DFT results

Formula; Symmetry; System; Method; Remark; Result
Sr2TiMnO6; Fm-3m; -; LDA; not the ground state; maximum site-projected spin moment 2.411 μ_B
Co1 Ir2 Ni5 Si8; Pm; (001) biaxial strain, ε = +4.5%; optB88-vdW; -; average DOS within approximately ±0.4 eV of the Fermi level 0.351 states/eV per atom